* bare Si(100), with buckled dimers (p(2×2)), surface Si atom (bonded to 3 Si, and to B of the adsorbate; 0.2 Å below the adsorbate-free surface's top heavy atom) beside reacted BMe3 (split into C2H6B (on Si) and CH3 (on Si)), coverage 0.85 per nm²: r²SCAN on r²SCAN+rVV10 geometries (remark: other products may be lower) Bader effective charge of silicon in the ground state 0.64 e, final-state Bader charge of Si, including the core-hole charge -1.31 e
* amorphous Si3N4 with 4.3 F and 4.3 NH per nm², surface Si atom (bonded to F and 2 N, and to O of the adsorbate; 0.7 Å below the adsorbate-free surface's top heavy atom) beside reacted H2O (split into OH (on Si) and H (on N)), coverage 0.86 per nm²: r²SCAN on r²SCAN+rVV10 geometries (remark: one small patch, and a learned potential made the glass; the surface is metastable, as it has a lower form; other products may be lower) Bader effective charge of silicon in the ground state 3.16 e, final-state Bader charge of Si, including the core-hole charge 3.25 e
* pristine CoSi2(111) terminated by a complete Si–Co–Si triple layer, surface Si atom (bonded to 3 Co and Si, and to N of the adsorbate; 0.1 Å above the adsorbate-free surface's top heavy atom; one of 2 alike) beside intact adsorbed ZrCp(NMe2)3, coverage 0.91 per nm²: r²SCAN on r²SCAN+rVV10 geometries Bader effective charge of silicon in the ground state 0.94 e, final-state Bader charge of Si, including the core-hole charge 0.07 e
* amorphous Ta50C25N25 with one added Si atom, relaxed from the largest voids, mean over sites: r2SCAN meta-GGA (remark: a learned potential made the glass) net Bader charge on Si at the saddle point of the lowest-barrier jump 0.40 e, volume assigned to silicon by Bader partitioning at the transition state of the lowest-activation-energy hop 13.7 Å^3, magnetic moment of Si at the saddle point of the jump with the lowest migration barrier 0.0 μB, minimum Si–neighbour separation at the saddle point of the most facile hop 1.84 angstrom
* Mo(110)-(2×1) with 0.5 ML of O in threefold hollow sites, Si atom (bonded to 2 H and 2 I) of intact adsorbed SiH2I2, coverage 0.89 per nm²: r²SCAN on r²SCAN+rVV10 geometries (remark: at best metastable, as a reacted form is lower) Bader effective charge of silicon in the ground state 2.30 e, final-state Bader charge of Si, including the core-hole charge 0.91 e, Bader electron gain ΔN of the adsorbate in response to core ionization (overestimates the transferred charge) 0.87
* sinoite (disilicon dinitride oxide), F_{O}-P_{Si} pair, charge -2: r2SCAN meta-GGA net Bader charge of one silicon atom located 3.3 Å from the centre of the defect 3.13 e, net Bader charge of one nitrogen atom located 3.4 Å from the centre of the defect -2.31 e, average partial charge from Bader analysis of 2 nitrogen atoms 3.9 Å away from the defect center -2.30 e, net Bader charge of one oxygen atom located 4.0 Å from the centre of the defect -1.65 e, net Bader charge of one nitrogen atom located 4.1 Å from the centre of the defect -2.31 e, net Bader charge of one oxygen atom located 4.1 Å from the centre of the defect -1.65 e
* hydrogen-passivated Si0.5Ge0.5(100)-2×1 surface (one H on each dimer atom), surface Si atom (bonded to 3 Ge, and to O of the adsorbate; level with the adsorbate-free surface's top heavy atom) beside reacted butanal (turned into C4H9O (with H from the slab, on Si)), coverage 0.82 per nm²: r²SCAN on r²SCAN+rVV10 geometries (remark: one random arrangement of the alloy; other products may be lower) Bader effective charge of silicon in the ground state 1.20 e, final-state Bader charge of Si, including the core-hole charge 0.46 e
* dimolybdenum nitride [I41/amd], interstitial Si diffusion: r2SCAN meta-GGA net Bader charge of the Si atom in the transition state -0.17 e, magnetic moment of Si at the transition state 0.0 μB, defect relaxation volume in the saddle-point configuration 20.6 Å^3, d_min(Si-Mo) at the TS 2.29 angstrom, d_min(Si-N) at the TS 2.83 angstrom
* clean NiSi(010) slab (Miller indices referred to the Pnma cell with b shortest), Si atom (bonded to H and 3 Cl, and to Si of the surface) of intact adsorbed SiHCl3, coverage 0.89 per nm²: r²SCAN on r²SCAN+rVV10 geometries (remark: the thin slab distorts; the surface is metastable, as it has a lower form; at best metastable, as a reacted form is lower) Bader effective charge of silicon in the ground state 1.71 e, final-state Bader charge of Si, including the core-hole charge 0.81 e, Bader electron gain ΔN of the adsorbate in response to core ionization (overestimates the transferred charge) 1.01
* 4H-carborundum, F_{C}, 4H polytype, charge -1, on the C site with 4 Si at 1.88 to 1.90 Å: r2SCAN meta-GGA net Bader charge of one silicon atom located 1.6 Å from the centre of the defect 2.85 e, average partial charge from Bader analysis of 2 silicon atoms 2.4 Å away from the defect center 2.05 e, net Bader charge of one silicon atom located 2.5 Å from the centre of the defect 1.93 e, average partial charge from Bader analysis of 3 carbon atoms 2.6 Å away from the defect center -2.77 e, net Bader charge of one carbon atom located 2.9 Å from the centre of the defect -2.74 e, average partial charge from Bader analysis of 2 silicon atoms 3.0 Å away from the defect center 2.73 e
* dried amorphous SiO2 surface with strained, exposed Si and a free OH density of 1.4 nm⁻², surface Si atom (bonded to 4 O, and to C of the adsorbate; 1.4 Å below the adsorbate-free surface's top heavy atom) beside intact adsorbed (2,4-dimethylpentadienyl)(ethylcyclopentadienyl)ruthenium, coverage 0.69 per nm²: r²SCAN on r²SCAN+rVV10 geometries (remark: one small patch, and a learned potential made the glass; the surface is metastable, as it has a lower form) Bader effective charge of silicon in the ground state 3.16 e, final-state Bader charge of Si, including the core-hole charge 2.97 e
* moly disilicide [I4/mmm], C11b structure: r2SCAN meta-GGA Bader charge of Si (on the site beside 5 Si and 5 Mo) -0.06 e, Bader charge of Mo (on the site beside 10 Si) 0.12 e
* aluminium nitride, Si_{N}, charge -1, atom: Si with 4 Al at 2.19 to 2.23 Å, part of the defect: r2SCAN meta-GGA ground-state partial charge on silicon from Bader analysis -2.66 e
* clean, distorted cubic TaN(100) surface, Si atom (in ClH2Si; bonded to 2 H and Cl, and to Ta of the surface) of reacted SiH2Cl2 (split into ClH2Si (on Ta) and Cl (on Ta)), coverage 0.65 per nm²: r²SCAN on r²SCAN+rVV10 geometries (remark: the thin slab distorts; the surface is metastable, as it has a lower form; other products may be lower) Bader effective charge of silicon in the ground state 1.56 e, final-state Bader charge of Si, including the core-hole charge 0.84 e, Bader electron gain ΔN of the adsorbate in response to core ionization (overestimates the transferred charge) 0.86
* hydroxylated α-Al2O3(0001) termination with 15.3 μ-OH/nm², Si atom (in Cl5Si2; bonded to 3 Cl and Si) of the adsorbed product of the step O-H* + Si2Cl6 → O-Si(SiCl3)Cl2* + HCl (SiCl3 = trichlorosilyl), coverage 0.73 per nm²: r²SCAN on r²SCAN+rVV10 geometries (remark: the product may have lower forms) Bader effective charge of silicon in the ground state 1.80 e, final-state Bader charge of Si, including the core-hole charge 1.33 e, Bader electron gain ΔN of the adsorbate in response to core ionization (overestimates the transferred charge) 0.15
* a-HfO2 with OH coverage of 6.7 nm⁻², Si atom (in C3H7Cl2Si; bonded to C and 2 Cl, and to O of the surface) of reacted Si(nPr)Cl3 (split into C3H7Cl2Si (on O) and Cl (on Hf)), coverage 0.84 per nm²: r²SCAN on r²SCAN+rVV10 geometries (remark: one small patch, and a learned potential made the glass; other products may be lower) Bader effective charge of silicon in the ground state 2.91 e, final-state Bader charge of Si, including the core-hole charge 2.35 e, Bader electron gain ΔN of the adsorbate in response to core ionization (overestimates the transferred charge) 0.27
* indium(III) arsenide [F-43m], substitutional Si on the In sublattice at an anti-phase boundary on (110), after sliding sideways from the ideal structure, charge +1: r2SCAN meta-GGA Q_Bader(Si), site nearest the fault plane 0.66 e, distance between silicon and its closest atom, for Si on the site nearest the fault plane 2.405 angstrom, QTAIM charge of Si at a site remote from the fault 1.07 e, distance between Si and its closest neighboring atom, far from the fault 2.412 angstrom
* Ta4N5 [I4/m], Si_{N}, the lowest of the inequivalent sites: r2SCAN meta-GGA q_Bader(Si) -0.45 e, magnetic moment on the Si atom 0.0 μB, trace of the relaxation volume tensor 7.5 Å^3, shortest silicon-tantalum distance 2.35 angstrom, shortest silicon-nitrogen distance 2.50 angstrom
* pristine TiN(100), Si atom (bonded to 3 H and N, and to N of the surface) of intact adsorbed SiH3(NiPr2), coverage 0.86 per nm²: r²SCAN on r²SCAN+rVV10 geometries Bader effective charge of silicon in the ground state 2.84 e, final-state Bader charge of Si, including the core-hole charge 2.11 e, Bader electron gain ΔN of the adsorbate in response to core ionization (overestimates the transferred charge) 0.72
* InSb [F-43m], Si on Sb's site at the intrinsic stacking fault on (111), charge -1: r²SCAN (VASP) Q_Bader(Si), site nearest the fault plane -0.4 e, minimum Si–In separation for the site nearest the fault plane 2.618 angstrom, off-center displacement of Si at the site closest to the fault plane 0.01 angstrom, QTAIM charge of Si at a site remote from the fault -0.3 e, shortest Si–In bond length far from the fault 2.616 angstrom, off-center displacement of Si far from the fault 0.00 angstrom
* Ti2AlC [P63/mmc], interstitial Si diffusion: r2SCAN meta-GGA net atomic charge of Si from Bader analysis, lowest-energy state -2.63 e, magnetic moment of Si in the lowest-energy state 0.0 μB, relaxation volume in the lowest-energy state 7.4 Å^3, nearest silicon-aluminum separation in the lowest-energy state 2.35 angstrom, nearest silicon-titanium separation in the lowest-energy state 2.81 angstrom
* hydroxylated hexagonal La2O3(0001) (10.0 OH/nm²), Si atom (in C3H9Si; bonded to 3 C, and to O of the surface) of the adsorbed product of the step O-H* + SiMe3(NMe2) → O-SiMe3* + HNMe2, coverage 0.83 per nm²: r²SCAN on r²SCAN+rVV10 geometries (remark: one of several forms of this termination; the surface is metastable, as it has a lower form; the product may have lower forms; a little less sure, as it converged slowly) final-state Bader charge of Si, including the core-hole charge 2.28 e, Bader electron gain ΔN of the adsorbate in response to core ionization (overestimates the transferred charge) 0.26
* bare C54-TiSi2(001), surface Si atom (bonded to Si and 4 Ti, and to Hf of the adsorbate; 0.2 Å below the adsorbate-free surface's top heavy atom; one of 2 alike) beside intact adsorbed HfCl4, coverage 0.64 per nm²: r²SCAN on r²SCAN+rVV10 geometries (remark: the thin slab distorts; the surface is metastable, as it has a lower form; partly dissociated, with a bond stretched by over 18%) Bader effective charge of silicon in the ground state -0.69 e, final-state Bader charge of Si, including the core-hole charge -1.23 e, range of initial-state Si 2p3/2 core-level shifts among like atoms (max − min) 0.20 eV
* scandium trialuminide [Pm-3m], vacancy-mediated Si diffusion, on Al's site, paired with a vacancy of Al: r2SCAN meta-GGA net atomic charge of Si from Bader analysis, lowest-energy state -1.58 e, magnetic moment of Si in the lowest-energy state 0.0 μB, relaxation volume in the lowest-energy state -5.0 Å^3, nearest silicon-scandium separation in the lowest-energy state 2.81 angstrom, nearest silicon-aluminum separation in the lowest-energy state 2.87 angstrom